- AlN, Zn–H defect pair (Zn_{Al}–H_{i}), charge +1, spin 1/2, about Cs symmetry, nucleus: Al with 4 N at 1.86 to 1.94 Å, 1.94 Å from the atom with the most spin: PBEsol on HSE06 geometries (remark: the isotropic part lacks core polarization) ²⁷Al isotropic hyperfine coupling constant -11.8 MHz, b(²⁷Al) = (A∥ − A_iso)/2 0.66 MHz
- the reaction Ru(dmbd)(CO)3* → Ru(CH3C(CH2)C(CH2)CH2)(CO)3* + H* on Al-terminated RuAl(100) precovered with 1.9 CH3CH(CH2)CH3 per nm², 1.61 nm² cell, dmbd: 2,3-dimethylbutadiene: harmonic transition-state theory on r²SCAN+rVV10//rev-vdW-DF2 (remark: the same calculation in rev-vdW-DF2 missed its lab check on clean surfaces' barriers; any barrier to entering the layer is left out; DFT didn't follow the whole path; may be too fast, as any rise to the separated fragments isn't counted) log10 of the probability of reaction per impinging gas molecule at 300 °C, provided the layer does not block it -4.9
- (CO)_S defect in isolated 1L 1T-SnS2: HSE06 (remark: such sites, shapes and spins missed their lab check) total magnetic moment (spin only) in charge state +2 0.0 Bohr magnetons, total magnetic moment (spin only) in charge state +1 1 Bohr magnetons, total magnetic moment (spin only) in charge state 0 0.0 Bohr magnetons, total magnetic moment (spin only) in charge state -1 1 Bohr magnetons, total magnetic moment (spin only) in charge state -2 0.0 Bohr magnetons
- TaN [P-6m2], Na diffusion via vacancies, on Ta's site, paired with a vacancy of Ta: optB86b-vdW on r²SCAN geometries (remark: not checked against measurements; a structure wasn't relaxed in its final electronic state) solute–vacancy binding enthalpy at 0 K (positive when the pair is bound) 0.85 eV
- amorphous Ga-Zn oxide (Ga:Zn = 1:1), O atom (neighbours Ga at 1.75 Å (which has 3 O), Zn at 1.89 Å (4 O), Zn at 1.91 Å (4 O); 3.47 Å from the defect) at an O vacancy (charge +2; the missing O was bonded to 2 Ga and 1 Zn; nearest metals Zn at 2.0 Å, Ga at 2.2 Å, Ga at 2.9 Å, Zn at 3.3 Å and Ga at 3.5 Å): r2SCAN (remark: such values missed their lab check; a learned potential made the glass; the sign means little, as η is near 1) ¹⁷O C_Q -5.26 MHz, η (EFG) 0.99
- C [Fd-3m], Sc on C's site, net spin 1 μB at charge 0 and 0 μB at charge -1: r2SCAN (remark: such values missed their lab check) free-to-bound emission linewidth at 0 K (electron capture in charge state 0) 0.19 eV
- SiC [P6_3mc], C recoil, 4H polytype, on one of the polytype's inequivalent sites, bonded to 4 Si, 192-atom cell at 0 K, kicked about 3° off [000-1], 3° from pointing at a bonded neighbour, on a line that passes 0.1 Å from the Si atom 1.9 Å ahead: r²SCAN molecular dynamics maximum excursion d_max of the primary knock-on atom (PKA) following a recoil of 97.2 eV 3.73 Å, maximum excursion d_max of the primary knock-on atom (PKA) following a recoil of 106 eV 5.13 Å
- GaAs, Pt-for-Ga substitution, charge -2, spin 1/2, about Cs symmetry, nucleus: Ga with 4 As at 2.42 to 2.47 Å, 3.89 Å from the atom with the most spin: DD-PBE0 on HSE06 geometries (remark: the isotropic part lacks core polarization) ⁶⁹Ga isotropic hyperfine coupling 110 MHz, b(⁶⁹Ga) (axial hf term, A∥ = a + 2b) 4.08 MHz